Calculated properties

Sc-substituted wurtzite GaN (33.3% cation-site substitution), (0001) film, +3% epitaxial strain, one Ga32Sc16N48 SQS supercell / HSE06 on r2SCAN+rVV10 geometries (remark: this method missed its lab check) / calculated band gap (counting any defect levels): 3.25 eV
a parallel bilayer of WSe2 in AbA BcB stacking, under a vertical pressure of 0.5 GPa, sites lettered from the bottom, anions in capitals / rev-vdW-DF2 (remark: not checked against measurements) / calculated band gap: 1.31 eV
polar orthorhombic (Pca21) ZrO2 with Gd on 12.5% of the cation sites and compensating vacancies on 3.12% of the O sites, stress-free, one quasi-random Zr28Gd4O62 cell / HSE (remark: not checked against measurements; a more distorted form of the stress-free polar phase is lower; 4f levels left out) / calculated band gap (counting any defect levels): 5.11 eV
defect-pyrochlore-structured PbHfO3, stress-free, space group Ima2 / HSE06 on r2SCAN+rVV10 geometries (remark: not checked against measurements; the defect-pyrochlore cell's phonons weren't tested) / calculated band gap: 3.17 eV
Ge-doped t-Hf0.5Zr0.5O2 (P42/nmc, 3.12% Ge on cation sites), no applied stress, one SQS realization with cell contents Zr16Hf15GeO64 / HSE06 on r2SCAN+rVV10 geometries (remark: not checked against measurements) / calculated band gap (counting any defect levels): 5.94 eV
Be-doped Pbcn Hf0.5Zr0.5O2 (3.12 cat.% Be) with compensating O vacancies on 1.56% of O sites, no applied stress, one SQS realization with cell contents Zr16Hf15BeO63 / HSE06 on r2SCAN+rVV10 geometries (remark: not checked against measurements) / calculated band gap (counting any defect levels): 5.70 eV
wurtzite AlN with Mg on 16.7% of the cation sites and Zr on 16.7% of the cation sites, (0001) film at 0% biaxial strain, one quasi-random Al32Mg8Zr8N48 cell / HSE06 on r2SCAN+rVV10 geometries (remark: this method missed its lab check) / calculated band gap (counting any defect levels): 3.16 eV
wurtzite AlN co-doped with Ca (8.33% of cation sites) and Si (8.33% of cation sites), fully relaxed, one Al40Ca4Si4N48 SQS, uniform switching through the layered hexagonal (P6_3/mmc) structure / HSE06 on r2SCAN+rVV10 geometries / calculated band gap (at the transition state): 4.10 eV
polar orthorhombic (Pca21) ZrO2 with In on 6.25% of the cation sites and compensating vacancies on 1.56% of the O sites, (001) film at 0% biaxial strain, one quasi-random Zr30In2O63 cell / r2SCAN+rVV10 (remark: not checked against measurements) / calculated band gap (counting any defect levels): 3.84 eV
wurtzite AlN with Ca on 25% of the cation sites and Hf on 25% of the cation sites, stress-free, one quasi-random Al24Ca12Hf12N48 cell, uniform polarization reversal through the layered hexagonal structure / HSE06 on r2SCAN+rVV10 geometries / calculated band gap (at the transition state): 2.03 eV
polar orthorhombic HfO2 (space group Pca2₁), (101) film, -2% biaxial strain, homogeneous switching via Pbcm with O crossing the cation planes / HSE06 on r2SCAN+rVV10 geometries / calculated band gap (at the transition state): 5.97 eV
polar orthorhombic (Pca21) ZrO2 with Ni on 3.12% of the cation sites and compensating vacancies on 1.56% of the O sites, stress-free, one quasi-random Zr31NiO63 cell / HSE (remark: not checked against measurements) / calculated band gap (counting any defect levels): 4.55 eV
monoclinic ZrO2 of space group P21/c doped with Y (6.25% of cation sites) and Ce (3.12% of cation sites), compensated by vacancies on 1.56% of O sites, no applied stress, one SQS realization with cell contents Zr29Y2CeO63 / HSE (remark: not checked against measurements) / calculated band gap (counting any defect levels): 3.79 eV
barium-doped HfO2, monoclinic P21/c polymorph, 3.12% cation-site substitution, 1.56% of O sites vacant as compensation, no applied stress, one SQS realization with cell contents Hf31BaO63 / r2SCAN+rVV10 (remark: not checked against measurements) / calculated band gap (counting any defect levels): 4.57 eV
zinc blende GaN with Sc on 45.8% of the cation sites, stress-free, one quasi-random Ga26Sc22N48 cell / HSE06 on r2SCAN+rVV10 geometries (remark: this method missed its lab check) / calculated band gap (counting any defect levels): 3.92 eV
scandium-doped ZrO2 in the polar Pca2_1 phase, Sc on 6.25% of cation sites with compensating V_O on 1.56% of O sites, (111) film, 0% biaxial strain, Zr30Sc2O63 SQS cell, homogeneous polarization switching with polar and spacer layers interchanged / HSE06 on r2SCAN+rVV10 geometries / calculated band gap (at the transition state): 5.33 eV
rock salt Al0.83Sc0.17N with Ga on 8.33% of the cation sites, stress-free, one quasi-random Al36Sc8Ga4N48 cell / r²SCAN (remark: the same calculation in HSE06 missed its lab check) / calculated band gap (counting any defect levels): 2.71 eV
Sn-doped t-ZrO2 (P42/nmc) with 3.12% cation substitution and 1.56% of O sites vacant, the vacancies left uncompensated, no applied stress, one SQS realization with cell contents Zr31SnO63 / HSE06 on r2SCAN+rVV10 geometries (remark: not checked against measurements) / calculated band gap (counting any defect levels): 3.95 eV
rutile TiO2, (101) film at +2% biaxial strain, space group P1 / r2SCAN+rVV10 (remark: not checked against measurements; its symmetry isn't settled) / calculated band gap: 2.27 eV
nickel-doped ZrO2 in the polar Pca2_1 phase, Ni on 9.38% of cation sites with compensating V_O on 4.69% of O sites, σ = 0, Zr29Ni3O61 SQS (one configuration), lowest path found for P reversal of 32 f.u., no constraint on the path / HSE06 on r2SCAN+rVV10 geometries / calculated band gap (at the transition state): 4.42 eV
Yb-doped rocksalt AlN with 8.33% of the cation sites substituted, no applied stress, one SQS realization with cell contents Al44Yb4N48 / HSE06 on r2SCAN+rVV10 geometries (remark: this method missed its lab check; 4f levels left out) / calculated band gap (counting any defect levels): 4.30 eV
Y-doped tetragonal (P42/nmc) HfO2 with Y on 6.25% of cation sites and compensating vacancies on 1.56% of O sites, ε_xx = ε_yy = 0% referred to the polar phase's (111) plane, this phase's own lowest-energy orientation, one SQS realization, Hf30Y2O63 / GGA-PBEsol (remark: not checked against measurements; the tetragonal cell is distorted, and is tetragonal only on average) / calculated band gap (counting any defect levels): 4.41 eV
rhombohedral barium titanium oxide / DD-PBE0 on r2SCAN+rVV10 geometries / calculated band gap: 3.88 eV [expt.: BaTiO3 (tetragonal, P4mm): band gap = 3.2 eV]
barium-doped HfO2 in the polar Pca2_1 phase, Ba on 3.12% of cation sites with compensating V_O on 1.56% of O sites, (111) epitaxial film, -3% biaxial strain, alloy modeled by one Hf31BaO63 SQS, polarization reversal of 32 formula units along the lowest path found without constraints / HSE06 on r2SCAN+rVV10 geometries / calculated band gap (at the transition state): 5.49 eV
tetragonal (P42/nmc) ZrO2 with Si on 3.12% of the cation sites and uncompensated vacancies on 3.12% of the O sites, stress-free, one quasi-random Zr31SiO62 cell / HSE06 on r2SCAN+rVV10 geometries (remark: not checked against measurements) / calculated band gap (counting any defect levels): 2.09 eV
polar orthorhombic (Pca21) HfO2 with Nb on 12.5% of the cation sites and N on 6.25% of the anion sites, stress-free, one quasi-random Hf28Nb4O60N4 cell, uniform polarization reversal with the polar and spacer layers swapping roles / HSE06 on r2SCAN+rVV10 geometries / calculated band gap (at the transition state): 4.01 eV
tetragonal (P42/nmc) HfO2 doped with Mo on 12.5% of the cation sites and charge-compensating vacancies on 6.25% of the cation sites, no applied stress, one SQS realization with cell contents Hf26Mo4O64 / HSE06 on r2SCAN+rVV10 geometries (remark: not checked against measurements; the tetragonal cell is distorted, and is tetragonal only on average) / calculated band gap (counting any defect levels): 3.43 eV
wurtzite-structure AlN with an overall cation-site La fraction of 8.33% and the dopants filling adjacent cation layers along c in turn, zero stress, Al44La4N48 supercell, lowest-energy unconstrained polarization switching path found for 48 formula units / HSE06 on r2SCAN+rVV10 geometries / calculated band gap (at the transition state): 3.57 eV
Sc-substituted wurtzite GaN (66.7% cation-site substitution), no applied stress, one SQS realization with cell contents Sc32Ga16N48 / HSE06 on r2SCAN+rVV10 geometries (remark: this method missed its lab check) / calculated band gap (counting any defect levels): 2.50 eV
a stack of MoSe2, MoSe2 and WSe2 (bottom to top) in AbA BcB CaC stacking, sites lettered from the bottom, anions in capitals, strained to a common lattice / rev-vdW-DF2 with spin-orbit coupling (remark: not checked against measurements) / calculated band gap: 0.83 eV
magnesium-doped ZrO2 in the polar Pca2_1 phase, Mg on 3.12% of cation sites with compensating V_O on 1.56% of O sites, film orientation (001), biaxial strain -3%, one Zr31MgO63 SQS, switching path: uniform, via Pbcm, oxygen through the cation planes / HSE06 on r2SCAN+rVV10 geometries / calculated band gap (at the transition state): 5.20 eV
(111)-oriented SrTiO3/SrSnO3 perovskite superlattice, 1 + 1 cation planes per period, cell relaxed to zero stress, P21/c / HSE06 on r2SCAN+rVV10 geometries (remark: not checked against measurements) / calculated band gap: 4.82 eV